crystal & system & theory & remark & result \\
\hline
amorphous GeO2 & H on O's site, mean over sites & HSE & this method failed its lab check; a learned potential made the glass & transition level above valence band (+1/0) 3.80 eV; transition level below conduction band (+1/0) 1.42 eV; transition level above valence band (0/-1) 3.89 eV; transition level below conduction band (0/-1) 1.33 eV; transition level above valence band (+1/-1) 3.85 eV; transition level below conduction band (+1/-1) 1.38 eV \\
amorphous Si–N (42.9 at.% Si and 57.1 at.% N) & Au substituting for Si, site-to-site average & HSE & this method failed its lab check in oxides; a learned potential made the glass & transition level above valence band (0/-1) 0.96 eV; transition level below conduction band (0/-1) 3.25 eV; transition level above valence band (-1/-2) 2.26 eV; transition level below conduction band (-1/-2) 1.95 eV; transition level above valence band (-2/-3) 2.54 eV; transition level below conduction band (-2/-3) 1.67 eV \\